Calculated properties

Cs3AgBr4 (No. 221)
functional: DFT (LDA)
remark: doubtful
direction-averaged hole mass mh (harmonic mean): 1.076 m0